{"compound": "orthorhombic Ti2ScN", "space_group": "#65", "method": "r2SCAN meta-GGA", "heat of formation [eV per atom]": -1.0}
{"compound": "monoclinic NbMnLaCaO6", "space_group": "#4", "method": "r2SCAN meta-GGA", "shear modulus μ [GPa]": 64, "Young's modulus (Y) [GPa]": 168}
{"compound": "triclinic PbCs2O2", "space_group": "#2", "method": "BSE on r²SCAN", "O K-edge XLD [Mb]": 4.09, "E_CBM − E_peak for the first O K-edge XANES peak (BSE) [eV]": 0.4}
{"compound": "tetragonal AlHg2AgSe4 (101) surface", "space_group": "#121", "method": "r2SCAN meta-GGA", "remark": "perhaps lowered by a distortion", "E_surf [J/m^2]": 0.2}